r2SCAN meta-GGA predicts that polar Pca2₁ Hf₀.₅Zr₀.₅O₂ with cation-site fractions of 12.5% Y and 12.5% Ta (stress-free, one Hf₁₂Zr₁₂Y₄Ta₄O₆₄ SQS, monodomain, 1 = long axis, 3 = polarization direction with fluorite as the nonpolar reference) (remark: not checked against measurements) has a C11 of 319 GPa, a C22 of 380 GPa, a C33 of 370 GPa, a C23 of 122 GPa, a C13 of 91 GPa and a C12 of 123 GPa. DFT-LDA predicts that wurtzite ZnO with Li on 4.17% of the cation sites and B on 4.17% of the cation sites (stress-free, one quasi-random Zn44Li2B2O48 cell, single domain) (remark: not checked against measurements) has a C11 of 216 GPa, a C12 of 130 GPa, a C13 of 116 GPa, a C33 of 235 GPa and a C44 of 40 GPa. r2SCAN meta-GGA predicts that Pca2₁ ZrO₂:N (3.12% anion-site substitution, 1.56% of O sites vacant for charge compensation) (monodomain (001) film under +2% biaxial epitaxial strain, Zr₃₂O₆₁N₂ cell, long axis along 1, polarization (relative to fluorite) along 3) (remark: not checked against measurements) has a C11 of 233 GPa, a C22 of 354 GPa, a C33 of 356 GPa, a C23 of 110 GPa, a C13 of 68 GPa and a C12 of 68 GPa. r²SCAN+rVV10 gives ZrO₂:La (Pca2₁, 6.25% cation-site substitution, 1.56% of O sites vacant for charge balance) ((111)-oriented film, ε = 0% (biaxial), one Zr₃₀La₂O₆₃ special quasirandom structure, monodomain, x1 along the long cell axis, x3 along P referenced to fluorite) (remark: not checked against measurements) a C11 of 340 GPa, a C22 of 352 GPa, a C33 of 353 GPa, a C23 of 120 GPa, a C13 of 106 GPa and a C12 of 133 GPa. GGA-PBEsol predicts that (Zn, Si)-codoped w-GaN with Zn on 16.7% and Si on 16.7% of cation sites ((0001) film, εxx = εyy = +2%, single SQS cell (Ga₃₂Zn₈Si₈N₄₈), single ferroelectric domain) (remark: not checked against measurements) has a C11 of 301 GPa, a C12 of 98 GPa, a C13 of 89 GPa, a C33 of 336 GPa and a C44 of 91 GPa. DFT-LDA predicts that wurtzite ZnO with Mg on 66.7% of the cation sites ((0001) film at +2% biaxial strain, one quasi-random Mg32Zn16O48 cell, single domain) (remark: not checked against measurements) has a C11 of 203 GPa, a C12 of 116 GPa, a C13 of 112 GPa, a C33 of 95 GPa and a C44 of 59 GPa. r²SCAN+rVV10 predicts that Sc-doped wurtzite GaN with Sc on 33.3% of cation sites ((0001) film, εxx = εyy = -3%, single SQS cell (Ga₃₂Sc₁₆N₄₈), single ferroelectric domain) (remark: not checked against measurements) has a C11 of 312 GPa, a C12 of 164 GPa, a C13 of 136 GPa, a C33 of 311 GPa and a C44 of 60 GPa. r²SCAN+rVV10 gives polar orthorhombic (Pca21) Hf0.5Zr0.5O2 with La on 6.25% of the cation sites and compensating vacancies on 1.56% of the O sites ((111) film at +1% biaxial strain, one quasi-random Hf15Zr15La2O63 cell, single domain, axis 1 the long one and 3 along the polarization as counted from fluorite) (remark: not checked against measurements) a C11 of 326 GPa, a C22 of 357 GPa, a C33 of 359 GPa, a C23 of 118 GPa, a C13 of 97 GPa and a C12 of 122 GPa.